DFT results

When a freestanding 1.43-nm-thick (100)-oriented thin film of Cu [No. 225] (8-atomic-layer-thick film) is calculated with PBEsol on rescaled r²SCAN geometries (remark: this method missed its lab check on elements' work functions), the work function is 4.64 eV.

When a freestanding [2-1-10]-oriented nanowire, 0.62 nm in diameter, of Ru [No. 194] (periodic cell containing 6 atoms) is calculated with DFT-r2SCAN (remark: this method missed its lab check on elements' work functions; magnetic here, unlike the bulk, perhaps spuriously), the work function is 4.34 eV.

When CH$_3$-covered Al-terminated RuAl(100) (supercell area of 1.07 nm²) is calculated with rev-vdW-DF2 (remark: at best metastable in rev-vdW-DF2; a forced packing, past saturation), the work function Φ at 13.0 nm⁻² is 4.73 eV and the Bader net charge per adsorbed species (mean) at 13.0/nm² is -0.68 e.

When an adlayer of CH3 on N-terminated ε-TaN(10-11) (1.12 nm² cell) is calculated with rev-vdW-DF2, the work function Φ at 0.9 nm⁻² is 4.40 eV, the Bader net charge per adsorbed species (mean) at 0.9/nm² is -0.50 e, the work function Φ at 3.6 nm⁻² is 4.46 eV, the Bader net charge per adsorbed species (mean) at 3.6/nm² is -0.50 e, the work function Φ at 5.4 nm⁻² is 4.58 eV and the Bader net charge per adsorbed species (mean) at 5.4/nm² is -0.48 e.

We ran PBEsol on rescaled r²SCAN geometries on a free-standing 0.6 nm diameter [110] nanowire of TiAl [P4/mmm] (indices of the four-atom cell, 5 atoms per repeat, as Al3Ti2) (remark: this method missed its lab check on elements' work functions) and found that its work function is 4.15 eV.

We ran r²SCAN+rVV10 on an epitaxial Ni film lattice-matched in plane to fcc Co(100) (3 ML) and found that its work function is 5.05 eV, its min. distance, first deposited layer to substrate cobalt atoms is 2.46 Å, its mean Bader charge per first-layer atom is -0.08 e, its unsigned Hirshfeld spin moment per atom in the outermost layer is 0.79 μB and its ε$_d$ − E$_F$ (top layer) is -1.69 eV.

We ran RPBE on rescaled r²SCAN geometries on a free-standing 1.29 nm diameter [100] nanowire of NiAl [Pm-3m] (32 atoms per repeat, as Al16Ni16) (remark: this method missed its lab check on elements' work functions) and found that its work function is 4.27 eV.

We ran rev-vdW-DF2 on I-adsorbed PtSi(011) (Si termination, axis order b < a < c) (supercell area of 1.58 nm²) (remark: lies above a mixture of thinner and denser layers in rev-vdW-DF2) and found that its work function Φ at 8.9 nm⁻² is 4.82 eV and its Bader net charge per adsorbed species (mean) at 8.9/nm² is -0.21 e.

When atomic iodine adsorbed as a layer on Al/Rh-terminated RhAl(110) (supercell area of 1.01 nm²) is calculated with rev-vdW-DF2, the work function Φ at 4.0 nm⁻² is 4.78 eV, the Bader net charge per adsorbed species (mean) at 4.0/nm² is -0.33 e, the work function Φ at 4.9 nm⁻² is 4.95 eV, the Bader net charge per adsorbed species (mean) at 4.9/nm² is -0.37 e, the work function Φ at 5.9 nm⁻² is 5.07 eV and the Bader net charge per adsorbed species (mean) at 5.9/nm² is -0.39 e.

When a freestanding 0.44-nm-thick (100)-oriented thin film of RuSi [No. 221] (3 atomic planes thick, silicon outermost on each side) is calculated with DFT-r2SCAN (remark: this method missed its lab check on elements' work functions), the work function is 5.18 eV.

We ran PBEsol on rescaled r²SCAN geometries on a freestanding [110]-oriented nanowire, 1.2 nm in diameter, of AlPt [No. 198] (wire stoichiometry Al$_{27}$Pt$_{27}$, 54 atoms in the 1D unit cell) (remark: this method missed its lab check on elements' work functions) and found that its work function is 4.67 eV.

When F/Mo(110) with 1.2 F atoms nm⁻² adsorbed on the originally clean surface (0.84 nm² supercell) is calculated with RPBE//r²SCAN+rVV10 (remark: r2SCAN+rVV10 missed its lab check on level shifts), the work function is 4.40 eV and the work function change relative to the unmodified surface is 0.02 eV.

When a freestanding [100]-oriented nanowire, 0.42 nm in diameter, of CoSi$_2$ [No. 225] (wire stoichiometry Co$_2$Si$_4$, 6 atoms in the 1D unit cell) is calculated with DFT-r2SCAN (remark: this method missed its lab check on elements' work functions; magnetic here, unlike the bulk, perhaps spuriously), the work function is 4.45 eV.

We ran PBEsol on rescaled r²SCAN geometries on a free-standing 0.46 nm diameter [2-1-10] nanowire of VSi2 [P6222] (6 atoms per repeat, as V2Si4) (remark: this method missed its lab check on elements' work functions; counted from a Fermi level inside its gap) and found that its work function is 4.47 eV.

When a freestanding [100]-oriented nanowire, 0.98 nm in diameter, of Rh [No. 225] (periodic cell containing 21 atoms) is calculated with DFT-r2SCAN (remark: this method missed its lab check on elements' work functions; magnetic here, unlike the bulk, perhaps spuriously), the work function is 4.58 eV.

We ran rev-vdW-DF2 on an adlayer of N(CH3)2 on Al-terminated Al3Ti(110) (1.4 nm² cell) and found that its work function Φ at 0.7 nm⁻² is 3.94 eV, its Bader net charge per adsorbed species (mean) at 0.7/nm² is -0.94 e, its work function Φ at 1.4 nm⁻² is 3.64 eV, its Bader net charge per adsorbed species (mean) at 1.4/nm² is -0.94 e, its work function Φ at 2.1 nm⁻² is 3.39 eV and its Bader net charge per adsorbed species (mean) at 2.1/nm² is -0.95 e.

We ran r²SCAN+rVV10 on a pseudomorphic Ta film on Al(111) (1 ML) and found that its work function is 5.81 eV, its min. distance, first deposited layer to substrate aluminum atoms is 2.80 Å, its unsigned Hirshfeld spin moment per atom in the outermost layer is 0.00 μB and its ε$_d$ − E$_F$ (top layer) is 0.96 eV.

When a pseudomorphic Os film on Mg(0001) (1 ML) is calculated with r²SCAN+rVV10, the work function is 5.35 eV, the min. distance, first deposited layer to substrate magnesium atoms is 2.68 Å, the unsigned Hirshfeld spin moment per atom in the outermost layer is 1.11 μB and the ε$_d$ − E$_F$ (top layer) is -0.84 eV.

We ran RPBE on rescaled r²SCAN geometries on a freestanding 0.88-nm-thick (0001)-oriented thin film of NbSi$_2$ [No. 180] (4-atomic-layer-thick film) (remark: this method missed its lab check on elements' work functions) and found that its work function is 3.88 eV.

When CHC* on Si-terminated tetragonal MoSi$_2$(112) (supercell area of 1.24 nm²) is calculated with rev-vdW-DF2 (remark: the surface itself rearranges; at best metastable in rev-vdW-DF2; a forced packing, past saturation), the work function Φ at 12.9 nm⁻² is 3.54 eV and the Bader net charge per adsorbed species (mean) at 12.9/nm² is -1.52 e.

We ran rev-vdW-DF2 on an adlayer of NH2 on Al/Co-terminated CoAl(110) (0.91 nm² cell) and found that its work function Φ at 9.9 nm⁻² is 2.59 eV, its Bader net charge per adsorbed species (mean) at 9.9/nm² is -0.67 e, its work function Φ at 11.0 nm⁻² is 2.75 eV, its Bader net charge per adsorbed species (mean) at 11.0/nm² is -0.69 e, its work function Φ at 13.2 nm⁻² is 2.16 eV and its Bader net charge per adsorbed species (mean) at 13.2/nm² is -0.64 e.

We ran rev-vdW-DF2 on atomic iodine adsorbed as a layer on Al/Sc-terminated Al$_3$Sc(111) (supercell area of 1.16 nm²) and found that its work function Φ at 3.4 nm⁻² is 4.58 eV, its Bader net charge per adsorbed species (mean) at 3.4/nm² is -0.63 e, its work function Φ at 4.3 nm⁻² is 4.55 eV, its Bader net charge per adsorbed species (mean) at 4.3/nm² is -0.63 e, its work function Φ at 5.2 nm⁻² is 4.58 eV and its Bader net charge per adsorbed species (mean) at 5.2/nm² is -0.63 e.

We ran rev-vdW-DF2 on B/Co(0001) adlayer system with atomic B (supercell area of 0.85 nm²) (remark: lies above a mixture of thinner and denser layers in rev-vdW-DF2; may be far too high, as forms that rebuild the surface were set aside) and found that its work function Φ at 12.9 nm⁻² is 5.25 eV and its Bader net charge per adsorbed species (mean) at 12.9/nm² is -0.11 e.

When a pseudomorphic Ir film on Pd(110) (3 ML) is calculated with r²SCAN+rVV10 (remark: the program warned about an electronic state; the slab's magnetism may be an artefact), the work function is 4.80 eV, the min. distance, first deposited layer to substrate palladium atoms is 2.72 Å, the mean Bader charge per first-layer atom is 0.01 e, the unsigned Hirshfeld spin moment per atom in the outermost layer is 0.02 μB and the ε$_d$ − E$_F$ (top layer) is -2.18 eV.